Calculations on KAg3SnSe4 in P-43m with evGW@r²SCAN yield a theoretical band gap of 2.39 eV.
With HSEsol, we obtain for TiCr2 in Fd-3m (+3% biaxial strain in the (001) plane, other dimensions held) a theoretical band gap of 0.00 eV.
Calculations on Ba2PtZnN in P4/mmm with HSE06 yield a theoretical band gap of 0.00 eV.
Calculations on orthorhombic ordered PtSe₀.₅S₀.₅ in No. 69 (-2.25% strain applied along the [100] axis) with DD-r²SCANH yield a theoretical band gap of 0.90 eV.
With SCAN, we obtain for cubic NbNi₃ in No. 221 a theoretical band gap of 0.00 eV.
Calculations on monoclinic CuSn in No. 11 with optPBE-vdW yield a theoretical band gap of 0.00 eV.
Calculations on BeCdGe2As4 in I-4 (on the lattice of BeCdSi2As4) with LDA yield a theoretical band gap of 0.38 eV.
With HISS+SOC, we obtain for hexagonal Ga₅PtSc₃ in No. 189 a theoretical band gap of 0.00 eV.
With optB88-vdW, we obtain for orthorhombic CMo₂NTi₂ in No. 44 a theoretical band gap of 0.00 eV.
Calculations on orthorhombic P₂Sc₃Se in No. 71 (lattice parameters set to Sc₃As₂Se values) with HSE06 yield a theoretical band gap of 0.00 eV.
With HISS, we obtain for CsIF6 in R-3 (+2% biaxial strain in the (10-10) plane) a theoretical band gap of 5.79 eV.
Calculations on monoclinic AlInSe₃ in No. 12 (under 6 GPa pressure) with r²SCAN0 yield a theoretical band gap of 1.86 eV.
With HSE06, we obtain for CsLiHfBr4Cl2 in C2 a theoretical band gap of 4.78 eV.
With HISS, we obtain for trigonal HfS₂Se₄Zr₂ in No. 156 a theoretical band gap of 1.29 eV.
Calculations on LaY2LuO6 in P3m1 with DSH+SOC yield a theoretical band gap of 6.72 eV.
With LAK, we obtain for monoclinic GeN₂OSi in No. 8 a theoretical band gap of 4.37 eV.
With GW (G0W0 from r²SCAN), we obtain for BaScLiSSe2 in Cmcm (-1% biaxial strain in the (100) plane) a theoretical band gap of 2.49 eV.
Calculations on tetragonal AsBeNa in No. 129 with HSE06 yield a theoretical band gap of 1.98 eV.
With GW (G0W0 from PBEsol), we obtain for InBiS in C2/m a theoretical band gap of 0.97 eV.
Calculations on rhombohedral Ge₂N₈SiSn₃ in No. 160 (under 3 GPa pressure) with optPBE-vdW yield a theoretical band gap of 0.59 eV.
Calculations on monoclinic AlGa₄InP₂Sb₄ in No. 8 with HSE06 yield a theoretical band gap of 0.00 eV.
Calculations on rhombohedral Al₄AsBSb₄ in No. 160 with GGA-PBEsol yield a theoretical band gap of 0.00 eV.
With HSE06, we obtain for cubic AuGaMg in No. 216 a theoretical band gap of 0.00 eV.
With HSE06, we obtain for tetragonal Pt₈Zr in No. 139 a theoretical band gap of 0.00 eV.